{"compound": "V12CdHgGe2", "space_group": "Fm-3", "method": "DFT-PBEsol", "energy of mixing ΔE_mix (reference states: V6HgGe and V6CdGe, both in space group Pm-3) [meV per atom]": -2.111}